Computed values

K2NiF4-type Ca2SiO4 [I4/mmm] was studied in HSE12, where its theoretical E_g equals 6.68 eV.

rhombohedral HgSr2O3 [R-3m] was studied in rev-vdW-DF2 (remark: doubtful: it includes the strain energy of another functional's geometry), where its E_f equals -2.21 eV/atom.